tantalum [Im-3m], In randomly substituted for Ta, mean over directions with stationary atoms, 3.0 defects for every 100 sites of the host lattice
functional: PBEsol + Kubo-Greenwood
residual (zero-temperature) resistivity: 19.1 μΩ cm
specific residual resistivity of the defects ρ_0/c: 6.4 μΩ cm per % of sites

monoclinic hafnia [P21/c], H interstitial paired with Nb on the Hf site, total spin moment of 1 μB in the +1 charge state and 0 μB in the 0 charge state, with a metastable structure in the +1 charge state
functional: HISS
remark: a lower electronic state was found; the host also self-traps holes; such values missed their lab check
vertical emission energy for recombination of a valence band hole with the defect in charge state 0: 1.01 eV

amorphous In-Zn oxide (In:Zn = 5:1), Zn atom (neighbours O at 1.96, 2.05, 2.12 and 2.30 Å; H at 1.74 Å; nearest metal Zn at 2.82 Å; 1.74 Å from the defect) at an O vacancy holding one H (charge +1; as H on metal; the missing O was bonded to 2 In and 1 Zn; nearest metals Zn at 1.9 Å, In at 2.2 Å, In at 2.5 Å, Zn at 3.2 Å and In at 3.2 Å)
functional: LAK ΔSCF on r²SCAN geometries
remark: not checked against measurements; a learned potential made the glass; without the cell's charged background, about 0.2 eV higher per unit of positive charge
E_B(Zn 2p) − ⟨E_B(Zn 2p, defect-free film)⟩: 0.49 eV

hafnium carbide [Fm-3m], vacancy-assisted Mn migration, C-site substitutional–vacancy pair, vacancy also on the C site
functional: r2SCAN
Bader atomic charge of manganese in the transition-state configuration: -0.35 e
magnetic moment of Mn at the transition state: 2.70 Bohr magnetons
transition-state relaxation volume: 17.6 Å³
minimum Mn-C distance at the transition state: 1.89 Å
minimum Mn-Hf distance at the transition state: 2.35 Å

one Si atom on free-standing monolayer H-phase WS2 with the closest cross-face pair of S vacancies
functional: transition-state theory on r²SCAN+rVV10
remark: not checked against measurements; bonds of the sheet break open; rough, by a factor of ten or more; no tunnelling
log₁₀ of the rate in s⁻¹ of crossing the membrane's permeation barrier from the landing site (T = 25 °C): -36.9
decadic log of the Arrhenius prefactor (s⁻¹) for penetration from where it lands at 25 °C: 12.8
log₁₀ of the rate in s⁻¹ of crossing the membrane's permeation barrier from the landing site (T = 400 °C): -9.2
decadic log of the Arrhenius prefactor (s⁻¹) for penetration from where it lands at 400 °C: 12.8

B–O bond cleavage in B(OH)2-OSi(OH)3 (a borosilicate glass cluster model) by OH⁻ in aqueous solution, explicit solvation by 6 further H2O, 1 mol dm⁻³ etchant, by an associative mechanism
functional: r²SCAN-D4/SMD//B3LYP-D4
remark: this method missed its lab check
Gibbs free energy change from the separated reactants to the product complex at 25 °C: -26.2 kJ mol⁻¹

HCOO(ads) on Ru(0001) at a preadsorbed TMM coverage of 2.9 nm⁻², 1.02 nm² cell, tmm: trimethylenemethane
functional: optB88-vdW//rev-vdW-DF2
remark: the same calculation in rev-vdW-DF2 missed its lab check on clean surfaces
formation energy relative to H2O(g), CH4(g) and H2(g): 0.82 eV
ΔΔE_ads vs. clean surface (positive = weaker binding): 0.29 eV

reaction Ru(chd)(CO)3* → Ru(cyclo[CH2CHCHCHCHCH])(CO)3* + H* on Al-terminated RuAl(100) precovered with 14.9 Al per nm², 1.61 nm² cell, chd: 1,3-cyclohexadiene
functional: optB88-vdW//rev-vdW-DF2
remark: the same calculation in rev-vdW-DF2 missed its lab check on clean surfaces' barriers; the layer is metastable; it binds differently on the clean surface
change in transition-state energy from the clean surface, with both energies relative to the gas: 1.10 eV

Ta in place of Sc at the Σ = 3 (112) symmetric tilt grain boundary (tilt axis [1-10]) in L1_2 Al3Sc, solute coverage of one atom per 1.64 nm²
functional: r2SCAN
remark: not checked against measurements
segregation energy at the most stable site, relative to a substitutional site in bulk Al3Sc (negative = favorable segregation): -0.69 eV

amorphous In-Ga-Zn-O (In:Ga:Zn = 2:3:1), Ga atom (neighbours O at 1.88, 1.92 and 1.95 Å; H at 1.51 Å; nearest metal Ga at 3.05 Å; 1.51 Å from the defect) at an O vacancy holding one H (charge -1; as H on metal; the missing O was bonded to 2 In and 2 Ga; nearest metals In at 1.6 Å, In at 2.1 Å, Ga at 2.2 Å, Ga at 2.3 Å and Zn at 3.4 Å)
functional: r2SCAN
remark: such values missed their lab check; a learned potential made the glass; metals trap two of the electrons, and in HSE06 such forms are almost never as stable as charge +1; the sign means little, as η is near 1
C_Q (e²qQ/h) of ⁷¹Ga: -35.8 MHz
electric field gradient asymmetry parameter: 0.93

amorphous In-Ga-Zn-O (In:Ga:Zn = 2:1:2), In atom (bonded to 4 O at 2.04 to 2.15 Å), defect-free, melt-quenched sample 7
functional: r²SCAN with semicore states
remark: such values missed their lab check, which had only other elements; a learned potential made the glass
quadrupole coupling constant C_Q of ¹¹⁵In: 274 MHz

TiN [Fm-3m], B step (close-packed, with a triangular microfacet) on the Ti-ended (111) surface, unreconstructed, one layer high
functional: RPBE on rescaled PBEsol geometries
remark: not checked against measurements; the unreconstructed terrace may be unstable against steps; fitted to a few narrow terraces
A in the step energy per length β(w) = β_0 + A/w² (w = terrace width): 1184 meV Å